Computed values

Crystal	Space group	Case	Functional	Remark	Result
Si3H8/IrSi(011) (b < a < c setting, Si-terminated) with 5.1 F/nm² preadsorbed	-	supercell area of 1.57 nm²	rev-vdW-DF2	an adsorbed state may be short-lived; it may split as it lands	shortest bond from adsorbate H to surface Ir 1.91 Å; longest Si-H bond length within the adsorbate 1.58 Å; longest Si-Si bond length within the adsorbate 2.37 Å
gaseous Hf(iPr)(NMe2)3	-	name: tris(dimethylamido)(isopropyl)hafnium	r2SCAN-D4//ωB97X-D3(BJ)	not checked against measurements	vertical ionization energy 6.85 eV; adiabatic ionization energy 6.61 eV
MgO	Fm-3m	B on Mg's site next to Ga on Mg's site, charge 0, atom: B with 2 O at 1.38 Å and 1 Ga at 1.91 Å, part of the defect	r2SCAN	-	Bader charge of B (ground state) 1.59 e
gas-phase abstraction W((CH3)3CN)2(N(CH3)2)2 + CH3 → W(CH3C(CH2)(CH3)N)((CH3)3CN)(N(CH3)2)2 + CH4	-	-	transition-state theory with Eckart tunneling on PW6B95-D3(BJ)//ωB97X-D3(BJ)	not checked against measurements	log10 of the rate constant in cm³ molecule⁻¹ s⁻¹ (100 °C, high-pressure limit) -18.1; log10 of the rate constant in cm³ molecule⁻¹ s⁻¹ (200 °C, high-pressure limit) -17.3; log10 of the rate constant in cm³ molecule⁻¹ s⁻¹ (300 °C, high-pressure limit) -16.7; log10 of the rate constant in cm³ molecule⁻¹ s⁻¹ (400 °C, high-pressure limit) -16.1
4H-SiC	P63mc	Mn on Si's site, 4H polytype, quasi-cubic (k) Si site, charge -1, 4 unpaired electrons, no free-carrier scattering, 1e20 defects/cm³	r2SCAN + T-matrix and Boltzmann transport	this method missed its lab check on dopants that give free carriers; the defect's scattering is probably a little low; leaves out scattering by the defect's spin or reorientation; rough, as its electronic state depends on the k-points; sensitive to a small gap between the defect's levels	mean phonon-defect scattering rate from the force-constant change alone (2 THz) 0.67 ns⁻¹; mean phonon-defect scattering rate from the force-constant change alone (3 THz) 3.9 ns⁻¹; mean phonon-defect scattering rate from the force-constant change alone (4 THz) 16 ns⁻¹; mean phonon-defect scattering rate from the force-constant change alone (6 THz) 130 ns⁻¹; mean phonon-defect scattering rate from the force-constant change alone (8 THz) 150 ns⁻¹; mean phonon-defect scattering rate from the force-constant change alone (12 THz) 82 ns⁻¹
Re adatom on Al(111)	-	-	transition-state theory on PBEsol	the same calculation in r2SCAN+rVV10 missed its lab check on barriers; the adatom is metastable, as it's lower once it enters or rearranges the surface; functionals disagree on its spin; the prefactor is assumed, and may be tenfold off	rate per path of hopping in the easiest direction (25 °C) 7.4e+08 s⁻¹; rate per path of hopping in the easiest direction (100 °C) 5.7e+09 s⁻¹; rate per path of hopping in the easiest direction (250 °C) 6.3e+10 s⁻¹; rate per path of hopping in the easiest direction (400 °C) 2.6e+11 s⁻¹
the gas-phase abstraction Al(CH3)2Cl + CF3 → Al(CH2)(CH3)Cl + CHF3	-	-	PW6B95-D3(BJ)//ωB97X-D3(BJ)	-	reaction enthalpy at 298 K -23.3 kJ/mol
Si2H6(ads) → 2 SiH3(ads) on TaSi2(10-12) (Si-terminated) with a preadsorbed Cl coverage of 9.2 nm⁻²	-	supercell area of 1.53 nm²	r2SCAN+rVV10//rev-vdW-DF2	the same calculation in rev-vdW-DF2 missed its lab check on clean surfaces' barriers; the surface itself rearranges; the layer rearranges into a higher form than its reference, and a lower one may exist; the layer has a lower arrangement that the search missed; counts from the reactant's rearranged layer; the top may be too high, as its layer is in a higher form than the reactant's; may include a further rebuilding of the surface; the layer is metastable; only an estimate, as no saddle converged	reverse activation barrier from the separately adsorbed products 1.51 eV
MoSi2	#139	Os diffusion via vacancies, on the Mo sublattice, in a pair with one Mo vacancy	PBEsol on r2SCAN geometries	the same calculation in r2SCAN missed its lab check; may not be converged with the cell's size; an upper bound	activation energy of diffusion at a fixed vacancy concentration 6.03 eV
CaF2	Fm-3m	Ba on Ca's site	HSE06	a charge may not be stable; the host's gap may be too narrow	transition level above valence band (0/-1) 9.41 eV; transition level below conduction band (0/-1) 0.03 eV
HfO4Zr	#7	substitutional C on the O site complexed with substitutional Mg on the Hf site, polar orthorhombic phase, Hf and Zr in alternate (001) planes, charge -1, spin 1/2, on the O site with 2 Hf and 1 Zr at a mean 2.11 Å, about C1 symmetry, nucleus: Zr with 6 O at 2.06 to 2.44 Å and 1 C at 2.31 Å, 2.31 Å from the atom with the most spin	HSE06	the isotropic part is numerically unsure by about 3 MHz; the isotropic part lacks core polarization	isotropic ⁹¹Zr hyperfine coupling a -45.8 MHz
hydroxylated monoclinic HfO2(-111), with 2.3 terminal OH and 2.3 bridging OH per nm²	-	N atom (in C8H20N2OTa; bonded to 2 C and Ta) of the adsorbed product of the step O-Ta(NtBu)(NEt2)2* + H2O → O-Ta(NtBu)(NEt2)(OH)* + HNEt2 (earlier: Ta(NtBu)(NEt2)3 binds at O-H and loses NEt2 as HNEt2), coverage 0.76 per nm²	r2SCAN on r2SCAN+rVV10 geometries	the product may have lower forms	Bader charge of N (ground state) -1.28 e; Bader charge of N (with the core hole, counting its charge) -1.20 e; adsorbate's gain of Bader electrons with the core hole (which overstates the charge transfer) 0.24
Si(111), with one F on each top Si atom, after adsorbing 6.9 F per nm²	-	reaction HF(g) → F(surface) + 1/2 H2(g), 1.15 nm² cell	r2SCAN+rVV10	this method missed its lab check on metals; a rebuilt layer, which a real surface needn't reach	mean reaction energy (from zero up to this coverage) -1.15 eV
dried non-crystalline SiO2 with strained, surface-exposed Si and free OH at an areal density of 1.4 nm⁻²	-	C atom (bonded to 2 H, O and C; one of 3 alike) of intact adsorbed (3-aminopropyl)triethoxysilane, 0.69 nm⁻² coverage	HSE06 ΔSCF on r2SCAN+rVV10 geometries	not checked against measurements; one small patch, and a learned potential made the glass; the surface is metastable, as it has a lower form	core-level C 1s binding-energy shift (relative to C bonded to 2 H, O and C in gaseous APTES) 0.77 eV
I-precovered Mo(110) (5.3 I per nm²) with adsorbed C2H5	-	supercell area of 1.12 nm²	rev-vdW-DF2	-	net Bader charge on the adsorbate -0.49 e; work function change on adsorption -0.13 eV; highest harmonic wavenumber of the adsorbate 3023 cm-1
alpha-Al2O3	R-3c	La on Al's site next to interstitial O, charge +2, spin 1, about C1 symmetry, nucleus: Al with 5 O at 1.78 to 2.02 Å, 2.26 Å from the atom with the most spin	HSE06	-	quadrupole coupling eQVzz/h of ²⁷Al -8.60 MHz; field-gradient asymmetry η 0.71; net spin on the atom (in its Voronoi cell) -0.006 electrons; net s spin on the atom (in its PAW sphere) -0.002 electrons; net p spin on the atom (in its PAW sphere) -0.004 electrons; net d spin on the atom (in its PAW sphere) -0.001 electrons
beta-Ga2O3	#12	substitutional F on the O site complexed with substitutional Li on the Ga site, charge +2, spin 3/2, on the Ga site with 4 O at a mean 1.84 Å and the O site with 4 Ga at a mean 2.01 Å, about Cs symmetry, nucleus: Ga with 6 O at 1.93 to 2.06 Å, 4.4 Å from the atom with the most spin, mean of 2 alike	r2SCAN on HSE06 geometries	the ground state is unsure; the sign means little, as η is near 1	quadrupole coupling eQVzz/h of ⁶⁹Ga 10.1 MHz
β-phase Si3N4 (0001) surface with areal densities of 6.0 NH2/nm² and 6.0 NH/nm²	-	band of the N-H stretch of weakly hydrogen-bonded NH bonded to two Si (one mode per cell) at the reacting site after the step N-H* + N-HfCl3* → (N)2HfCl2* + HCl (earlier: HfCl4 binds at N-H and loses Cl as HCl), 1.5 nm² surface cell	rev-vdW-DF2	the product may have lower forms	mean length of the stretching bonds 1.028 Å
wurtzite OZn	-	substitutional Te on the O site, charge +1, spin 1/2, about C1 symmetry, nucleus: O with 4 Zn at 1.94 to 2.00 Å, 3.37 Å from the atom with the most spin	HSE06	-	net p spin on the atom (in its PAW sphere) 0.049 electrons
the reaction CH3C(CH2)CH2* → CH2CCH2* + CH3* on Al/Cu-terminated η2-CuAl(001) (axes b < c < a)	-	-	harmonic transition-state theory on rev-vdW-DF2	this method missed its lab check on barriers	log10 of the forward rate constant in s⁻¹ (200 °C) -5.3; log10 of the forward rate constant in s⁻¹ (300 °C) -2.1; log10 of the forward rate constant in s⁻¹ (400 °C) 0.1; log10 of the backward rate constant in s⁻¹ (300 °C, per site at unit coverages) -3.7
Ti–O bond cleavage in Ti(OH)3-OTi(OH)3 (a cluster model of TiO2) by OH⁻ in aqueous solution	-	hydrolytic pathway, 1 M etchant, 4 added explicit waters	LC-ωPBE-D3(BJ)/SMD//B3LYP-D4	this method missed its lab check; the metal has fewer neighbors than in many solids, so may react far more easily than its film; the metal may hold too few waters; ωB97M-V's barriers on metals are below measured ones; forms with a further bridge, which can be much lower, were left out	Gibbs energy barrier at 25 °C (largest rise from the reactants or any minimum reached first) 38.0 kJ/mol; log10 of the Eyring rate per bond in s⁻¹ (25 °C, 1 mol/L of etchant) 6.1
an O vacancy near the interface of amorphous SiO2 on β-Ga2O3(-201)	-	2.9 Å into the β-Ga2O3 from interface 1, at a site bonded to 4 Ga, Fermi level at the VBM of β-Ga2O3, against O2 molecules	r2SCAN	one site in one model; not checked against measurements	formation energy (charge +1) 3.16 eV; formation energy (charge 0) 4.83 eV; formation energy (charge -1) 8.18 eV
wurtzite AlN	-	substitutional Se on the N site, charge 0, spin 1/2, about Cs symmetry, nucleus: N with 4 Al at 1.85 to 1.90 Å, 3.25 Å from the atom with the most spin	r2SCAN on HSE06 geometries	-	quadrupole coupling eQVzz/h of ¹⁴N -0.22 MHz; net spin on the atom (in its Voronoi cell) 0.060 electrons
reaction ZrCpCl3* → ZrCpCl2* + Cl* on Si-terminated ZrSi2(021) (axes c < a < b)	-	-	optB88-vdW//rev-vdW-DF2	the same calculation in rev-vdW-DF2 missed its lab check; the barrier may be too low, as DFT didn't follow the whole path	activation barrier from the adsorbed reactant 0.16 eV; energy of the transition state relative to the gas-phase reactant -1.44 eV
gaseous SiH2Me2	-	name: dimethylsilane	binary-encounter-Bethe (BEB) theory on G0W0 levels//ωB97X-D3(BJ)	not checked against measurements	total electron-impact ionization cross section at 100 eV 10.1 Å²; total electron-impact ionization cross section at 200 eV 7.68 Å²; total electron-impact ionization cross section at 500 eV 4.37 Å²; total electron-impact ionization cross section at 1000 eV 2.61 Å²
Ge diffusion in bulk hcp Ru	-	-	r2SCAN	this method missed its lab check	activation energy including any defect formation 4.45 eV
Mo at the Σ3 (112)[1-10] symmetric tilt grain boundary (coherent twin) in bcc W	-	1.36 solute atoms per nm²	r2SCAN	this method missed its lab check	segregation energy from its most stable site in bulk W (negative if bound) (most stable site) -0.05 eV
a-InGaZnO (In:Ga:Zn = 1:2:1)	-	O atom (bonded to 3 In and 1 Zn; 3.48 Å from the defect) at an O vacancy (charge +2; the missing O was bonded to 1 In and 2 Zn; nearest metals Zn at 2.0 Å, In at 2.0 Å, Zn at 2.1 Å, Ga at 3.5 Å and In at 3.7 Å)	r2SCAN	not checked against measurements; a learned potential made the glass; includes a lasting rearrangement of the glass; without the cell's charged background, about 0.2 eV higher per unit of positive charge; with the core hole its sign may differ	initial-state O 1s binding-energy shift (relative to its element's mean in the defect-free film) 0.23 eV; initial-state O 1s binding-energy shift (relative to the same atom without the defect) -0.06 eV
protonolysis channel of the gas-phase RhCl3 + CH3CH(CH3)OH reaction leading to Rh(CH3CH(CH3)O)Cl2 + HCl	-	-	collision-limit rate theory on PBE0-D3(BJ)//ωB97X-D3(BJ)	the same calculation in ωB97M-V missed its lab check on rates; no saddle was found, and the real rate may be far lower; a ground state's spin is unsure	log10 of an upper bound on the rate constant in cm³ molecule⁻¹ s⁻¹ (100 °C, high-pressure limit) -11.9; log10 of an upper bound on the rate constant in cm³ molecule⁻¹ s⁻¹ (200 °C, high-pressure limit) -11.8; log10 of an upper bound on the rate constant in cm³ molecule⁻¹ s⁻¹ (300 °C, high-pressure limit) -11.6; log10 of an upper bound on the rate constant in cm³ molecule⁻¹ s⁻¹ (400 °C, high-pressure limit) -11.6
boron and yttrium co-doped zinc blende AlN, 4.17 at.% B and 4.17 at.% Y on the cation sublattice	-	zero stress, one Al44B2Y2N48 special quasirandom structure (SQS)	LDA	not checked against measurements	energy relative to the wurtzite phase 52.2 meV per formula unit
monoclinic O2Zr	-	substitutional N on the O site complexed with substitutional Sr on the Zr site, charge +3, on the O site with 3 Zr at 2.05 to 2.16 Å, atom: O with 1 N at 1.27 Å, 2 Zr at 2.27 to 2.60 Å and 1 Sr at 2.41 Å, 1.3 Å from the defect	PBEsol ΔSCF on r2SCAN geometries	such values missed their lab check; less sure, as charge may have moved towards the hole	core-level O 1s binding-energy shift (relative to the same site in the perfect crystal) 4.27 eV; core-level O 1s binding-energy shift (relative to the mean over O's sites in the perfect crystal) 4.04 eV
orthorhombic Pbcn Hf0.5Zr0.5O2	-	on a (011) polar-phase template at +2% epitaxial strain, in its own energetically favored orientation, one Hf16Zr16O64 quasirandom configuration	r2SCAN	not checked against measurements	shortest edge of the pseudocubic cell 4.862 Å; middle edge of the pseudocubic cell 5.372 Å; longest edge of the pseudocubic cell 5.644 Å